Computed values

1. MgMn2Cu13Sn11 [C2]: GGA-PBE cell volume per atom 18.0 Å3/atom